Computed values

Within r2SCAN, fcc Cu(111) with a thin melt-quenched SiC overlayer (43 atoms/nm² layer, averaged over 2 samples, 89 Å² surface cell) (remark: a learned potential made the layer) is found to have a mean Cu-C bond length between added atoms and the substrate of 2.14 Å and a mean Cu-Si bond length between added atoms and the substrate of 2.48 Å.